Simulation summary

Formula	Space group	System	Method	Remark	Result
fragmentation of adsorbed SiCl3CH3 into CH3 and SiCl3 adspecies on Si-terminated CoSi2(111)	-	-	harmonic transition-state theory on r²SCAN+rVV10//rev-vdW-DF2	the same calculation in rev-vdW-DF2 missed its lab check on barriers; a structure isn't fully relaxed	log10 of the forward rate constant in s⁻¹ (200 °C) -8.5; log10 of the forward rate constant in s⁻¹ (300 °C) -4.7; log10 of the forward rate constant in s⁻¹ (400 °C) -2.1; log10 of the backward rate constant in s⁻¹ (300 °C, per site at unit coverages) -10.8; log10 of the reaction probability per collision from the gas (300 °C) -17.5
otherwise H-passivated Ge(001)-2×1 surface	-	reaction GeH3* + H* → GeH2* + H2(g) (elimination from an adsorbed fragment; the group's H leaves with the other site's H) at the two atoms of one dimer (Ge-GeH3 and Ge-H), 2.56 nm² simulation cell	r²SCAN+rVV10	not checked against measurements; the path's product lies well above the lowest	reaction energy (to the separated products) 1.72 eV; reaction energy (to the adsorbed products, before desorption) 1.69 eV; desorption energy of the gaseous product 0.03 eV
aqueous wet-etch step in which HF breaks the Ge-H bond of Ge(GeH3)2(OH)-H (a cluster model for germanium)	-	3 additional explicit waters, etchant concentration 1 mol/L, associative mechanism, alternative to the lowest-energy path located	LC-ωPBE-D3(BJ)/SMD//B3LYP-D4	this method missed its lab check; ωB97M-V's barriers for Ge and SiGe are far above those from measured etch rates	Gibbs energy barrier at 25 °C (largest rise from the reactants or any minimum reached first) 131.2 kJ/mol
non-polar orthorhombic (Pbcn) HfO2 with Nb on 3.12% of the cation sites and N on 1.56% of the anion sites	-	stress-free, one quasi-random Hf31NbO63N cell	PBEsol	not checked against measurements	shortest edge of the pseudocubic cell 4.901 Å; middle edge of the pseudocubic cell 5.195 Å; longest edge of the pseudocubic cell 5.716 Å
vapor-phase elimination of atomic Cl from C2HCl3 to give CCl2CH	-	parent molecule: trichloroethylene	CCSD(T)//ωB97X-D3(BJ)	not checked against measurements	bond dissociation energy at 0 K 4.00 eV
ScI3* + AlI2* → AlI3* + ScI2* on Al3Sc(111) (Al/Sc termination)	-	-	r²SCAN+rVV10//rev-vdW-DF2	this method puts whole depositions too far uphill	reaction energy (each species adsorbed separately) 0.73 eV
Si dangling bond (backed by two N and one O) with added SH near the interface of Si4O5N2 on Si(001)	-	depth in a-Si4O5N2 = 1.9 Å, relative to interface 1	HSE06	one site in one model; shallow levels aren't counted; a lower structure may be missing	stable charge across the gap of Si 0.00 e
H-H bond scission in adsorbed H2 to give 2 H* on Ir(111) precovered by 23.3 B nm⁻²	-	periodic surface cell of 1.03 square nanometres	RPBE//rev-vdW-DF2	not checked against measurements; the search may have missed a lower arrangement of the layer	reaction energy (each species adsorbed separately) -1.35 eV
4H-silicon carbide	-	Pb incorporated on the C sublattice (PbC), 4H, C(h) site, neutral defects at 1×10²⁰ cm⁻³, 300 K, RTA	PBEsol (partly with r²SCAN force constants) + T-matrix and Boltzmann transport	the same calculation in r2SCAN missed its lab check; from a small supercell, whose images affect the defect strongly	phonon frequency (below which 50% of the heat is carried) 5.6 THz; phonon mean free path (below which 50% of the heat is carried) 110 nm
cleavage of the Ga–As bond by aqueous OH⁻ in the Ga(OH)2(H2O)-AsH2 cluster model of GaAs	-	extra explicit H2O: 3, etchant: 1 mol/L, reaction type: hydrolysis	B3LYP-D4/C-PCM	this method missed its lab check; the metal has fewer neighbors than in many solids, so may react far more easily than its film; the metal may hold too few waters; ωB97M-V's barriers on metals are below measured ones	Gibbs energy rise at 25 °C (between the two points that set ωB97M-V's barrier) 100.6 kJ/mol
bare copper (111) facet	-	removal of one surface atom as Cu(g), in-plane supercell area: 0.66 nm2	RPBE//r²SCAN+rVV10	not checked against measurements; an upper bound	removal energy (at the easiest site found, with any ligands taken from the surface) 3.77 eV
the reaction MoO2Cl2* → MoOCl2* + O* on Mo(110) precovered with 10.7 O per nm²	-	1.12 nm² cell	rev-vdW-DF2	the layer has a lower arrangement that the search missed; the barrier may be far too high, as the path may not begin at the reactant's lowest pose; the layer rearranges into a higher form than its reference, and a lower one may exist	Mo-O distance in the transition state (breaking bond) 2.64 Å; magnitude of the transition state's imaginary frequency (rigid slab) 44 cm-1; net Bader charge on the adsorbate in the transition state -1.63 e; zero-point correction to the forward barrier 0.00 eV
monoclinic HfO2, space group P21/c, with Lu on 12.5% and Nb on 12.5% of cation sites	-	fully relaxed, single Hf24Lu4Nb4O64 SQS	r²SCAN+rVV10	not checked against measurements	Hill bulk modulus 173 GPa; Hill shear modulus 97 GPa
free pair of neutral manganese and silver atoms	-	lowest-energy state found, with respect to the isolated atoms	scalar-relativistic MP2	not checked against measurements	interaction energy (0.7 Å apart) 566.4 eV; interaction energy (0.8 Å apart) 330.0 eV; interaction energy (0.9 Å apart) 201.2 eV; interaction energy (1 Å apart) 126.5 eV; interaction energy (1.1 Å apart) 81.25 eV; interaction energy (1.2 Å apart) 53.18 eV
wurtzite gallium nitride	-	Sn–vacancy complex (SnGa–VGa), defect charge -1, electron spin 1/2, point symmetry ~C1	PBEsol on HSE06 geometries	-	net spin on all the Ga atoms 0.01 electrons; net spin on all the N atoms 0.99 electrons; net spin on all the Sn atoms 0.00 electrons
gas-phase reaction Rh(allyl)(C2H4)2 + NH3 → Rh(NH2)(C2H4)2 + propene	-	-	CCSD(T)//PBE0-D3(BJ)	not checked against measurements; the saddle lies below the separated products; the barrier from the reactants' complex may be much higher	activation enthalpy at 298 K (one step, from separated reactants) 93.5 kJ/mol
Si-terminated TiSi(210) (lattice constants b < c < a) with adsorbed HI	-	-	detailed balance with unit sticking on optB88-vdW//rev-vdW-DF2	the same calculation in rev-vdW-DF2 missed its lab check on binding energies	log10 of the desorption rate constant in s⁻¹ (200 °C) 8.0; log10 of the desorption rate constant in s⁻¹ (300 °C) 9.2; log10 of the desorption rate constant in s⁻¹ (400 °C) 10.0
methylated amorphous SiO2 with 2.8 × 10¹⁴ Si-CH3/cm² and 1.4 × 10¹⁴ OH/cm² (SiOCH model)	-	reaction O-H* + Ru(tmm)(CO)3 → O-Ru(CO)3(tmm·H)* (Ru(tmm)(CO)3 = tricarbonyl(trimethylenemethane)ruthenium) at a full inhibitor layer of butylphosphonic acid (bound by BuPO3H2 + OH* → PC4H10O3* + H2O; 0.7 per nm²), 1.45 nm² surface unit cell, gas-phase pressure of 10 Pa	transition-state theory on r²SCAN+rVV10	not checked against measurements; one patch of a glass that a learned potential made; the slab may have a lower form; with estimated vibrations	Arrhenius activation energy of the reaction from the adsorbed state (250 °C) 1.49 eV; log10 of the prefactor of the reaction from the adsorbed state in s⁻¹ (250 °C) 13.1; log10 of the rate constant of the reaction from the adsorbed state in s⁻¹ (250 °C) -1.3; log10 of the reverse rate constant in s⁻¹ (250 °C) 3.5; log10 of the forward rate per site in s⁻¹, ignoring the reverse reaction (250 °C) -10.0
β-silicon nitride	P6_3/m, no. 176	Ti–vacancy complex (TiSi–VN), charge 0, spin 1/2, on the N site with 3 Si at a mean 1.73 Å, about Cs symmetry, nucleus: N with 3 Si at 1.76 to 1.77 Å and 1 Ti at 2.75 Å, 2.75 Å from the atom with the most spin	r²SCAN on HSE06 geometries	-	quadrupole coupling eQVzz/h of ¹⁴N -2.00 MHz; net spin on the atom (in its Voronoi cell) 0.054 electrons
Ru(0001) with In in a quarter of its top layer	-	-	r²SCAN+rVV10	the slab's magnetism may be an artefact; the added element's arrangement is assumed	work function 4.74 eV
zinc-blende AlAs	F-43m	interstitial B, with the pure elements as reservoirs	rev-vdW-DF2 with HSE06 band edges	a lower state may be missing; not checked against measurements	formation energy with Fermi level in mid gap 4.20 eV; most stable charge with Fermi level in mid gap 1 e
gaseous Al(vinyl)Cl	-	name: chloro(vinyl)aluminium	ωB97M-V//ωB97X-D3(BJ)	-	Al 3s share of the extra electron's orbital in the relaxed anion 42 %; Al 3p share of the extra electron's orbital in the relaxed anion 30 %; C 2p share of the extra electron's orbital in the relaxed anion 9 %; Cl 3p share of the extra electron's orbital in the relaxed anion 7 %; share of the extra electron's orbital in the relaxed anion that lies outside the free atoms' occupied shells 6 %; root-mean-square radius of the extra electron's orbital in the relaxed anion 2.0 Å
H3PO4(aq) + Si(OH)3(OSiH3)(aq) → Si(OH)3(OP(O)(OH)2)(aq) + SiH3(OH)(aq)	-	un-ionized molecules at 1 M in pure water, without explicit solvation	r²SCAN-D4/SMD//B3LYP-D4	checked against only a few measurements	Gibbs energy of reaction at 25 °C 12.3 kJ/mol
indium gallium oxide (amorphous, 2 In per 1 Ga)	-	48 In atoms, pristine, quenched model 2	HSE06 on r²SCAN geometries	such values missed their lab check, which had only other elements; a learned potential made the glass	mean size of the quadrupole coupling C_Q of ¹¹⁵In (over all) 218 MHz; mean size of the quadrupole coupling C_Q of ¹¹⁵In (over the 3 bonded to 4 O) 225 MHz; mean size of the quadrupole coupling C_Q of ¹¹⁵In (over the 11 bonded to 5 O) 243 MHz; mean size of the quadrupole coupling C_Q of ¹¹⁵In (over the 30 bonded to 6 O) 205 MHz; mean size of the quadrupole coupling C_Q of ¹¹⁵In (over the 4 bonded to 7 O) 243 MHz